1. the gas-phase dissociative ionization e⁻ + CCl2BrI → CCl2I⁺ + Br + 2 e⁻: r2SCAN-D4//ωB97X-D3(BJ) E_th (thermochemical, 0 K) 9.84 eV
2. reaction WF₃Cl(g) + e⁻ → WF₃⁺(g) + Cl(g) + 2e⁻: CCSD(T)//ωB97X-D3(BJ) (remark: not checked against measurements; a ground state's spin is unsure) E_th (thermochemical, 0 K) 12.33 eV